W substituting for Sc at the Σ11 (113)[1-10] symmetric tilt grain boundary in L12 Al3Sc, most stable site, one solute atom per 1.11 nm² | r2SCAN | minimum W-Al distance from the solute 2.67 Å | minimum W-Sc distance from the solute 2.94 Å | net atomic charge of the W solute (Bader) -2.85 e | Voronoi volume VV of solute W 16.7 Å3